Computed values

[PET-OMat-S (machine-learned potential)] MgCoFe2B (P4/mmm): average volume per atom = 11.7 Å³ per atom
[WC] TiHfSr3O7 (I4mm): calculated bandgap = 1.83 eV
[BEEF-vdW] Cu2Te2Se (C2/m): electronic density of states near the Fermi level (within about 0.2 eV) = 0.599 states/eV per atom
[HSEsol] TaHf3S5Te3 (P3m1): calculated bandgap = 0.00 eV
[LDA] AlGa2Sb2As (C2221) (remark: doubtful: it includes the strain energy of another functional's geometry): E_f = -0.21 eV per atom
[r²SCAN+D3(BJ)] Be2Zn2STe3 (R3m), +1.12% shear strain between [11-20] and [0001]: E_strained − E_unstrained = 0.274 meV/atom, shearing stress (τ) = 0.343 GPa
[LMBJ] NaSr2Pb2B3N6 (Fmmm): me* = 0.48 mₑ
[MACE-MPA-0 (machine-learned potential)] Al3Co6Y2B (P-6m2), under uniaxial strain of -1% in the [0001] direction: average volume per atom = 13.9 Å³ per atom